hexagonal β-copper(I) thiocyanate / AMSET (on r2SCAN's bands) / μn (photodiode) 15.0 cm² V⁻¹ s⁻¹ / hole mobility in the photodiode 16.6 cm² V⁻¹ s⁻¹
rhombohedral SrBi₂Se₄ in R-3m, #166 / AMSET (on HSE06's bands) / μn (photodiode) 121.6 cm² V⁻¹ s⁻¹ / hole mobility in the photodiode 27.6 cm² V⁻¹ s⁻¹
CaHfTeO6 in P312, wavelength: 193, thickness: 2000, diameter: 80, bias: 5, gap: HSE06, bands: semilocal / AMSET (on r2SCAN's bands) / μn (photodiode) 38.4 cm² V⁻¹ s⁻¹ / hole mobility in the photodiode 1.0 cm² V⁻¹ s⁻¹
monoclinic HfW₂O₈ (hafnium tungstate) in C2/c, #15, wavelength: 193, thickness: 1200, diameter: 40, bias: 3, gap: HSE06, bands: semilocal / AMSET (on r2SCAN's bands) / μn (photodiode) 8.3 cm² V⁻¹ s⁻¹ / hole mobility in the photodiode 4.9 cm² V⁻¹ s⁻¹